Simulation summary

DFT-r2SCAN run on ScMgZn3 [Cmcm] finished: ħω_p = 4.66 eV, root-mean-square Fermi velocity = 5.57 ×10⁵ m/s, product of resistivity and mean free path = 13.7 ×10⁻¹⁶ Ω m², minimum unscreened plasma frequency = 2.88 eV, ħω_p (max) = 6.19 eV, ρλ product along the best axis = 8.59 ×10⁻¹⁶ Ω m²
DFT-r2SCAN run on monoclinic BaMgZn [C2/m, No. 12] finished: absolute value of the nuclear quadrupole coupling constant of magnesium = 5.04 MHz, highest zero-field quadrupole resonance frequency of the Mg nuclei = 1.45 MHz, V_zz at the Zn nucleus = 5.13 ×10²¹ V/m², η of the EFG at Zn = 0.97, absolute value of the nuclear quadrupole coupling constant of zinc = 15.1 MHz, highest zero-field quadrupole resonance frequency of the Zn nuclei = 4.03 MHz
DFT-r2SCAN run on tetragonal V₄NiRh₄ [I4/mmm, No. 139] finished: V 3d contribution to N(E_F) in states per eV per V atom = 1.30, Ni 3d contribution to N(E_F) in states per eV per Ni atom = 0.51, Rh 4d contribution to N(E_F) in states per eV per Rh atom = 0.68
r2SCAN+rVV10 run on orthorhombic Tl₂HgI₂Br₂ [Ama2, No. 40] finished: per-atom electron population of the occupied Tl(6s) states = 2.0, mean energy of the filled thallium 6s states measured from the valence band edge = -3.85 eV, per-atom electron population of the occupied Tl(6p) states = 0.9, per-atom electron population of the occupied Hg(5d) states = 10, mean energy of the filled mercury 5d states measured from the valence band edge = -6.18 eV, per-atom electron population of the occupied I(5p) states = 5.3